Computed values

HfZrSn2S8 (space group C2/m), Br substituting for S (next to 1 Hf, 1 Sn and 1 Zr), 1 in 32
functional: PET-OMat-S (machine-learned potential)
substitution energy E$_{sub}$: -1.03 eV

stannite-type Cu$_2$ZnSiTe$_4$, Hg replacing Zn (Hg$_\text{Zn}$), substituted fraction x = 1/4
functional: hybrid DFT (HSE06)
computed maximum bandgap in the neighbourhood of the Fermi energy: 0.897 eV
computed energy separation between the highest filled and lowest empty states: 0.897 eV
experimental value: undoped Cu2ZnSiTe4 (tetragonal, I-42m): band gap = 1.47 eV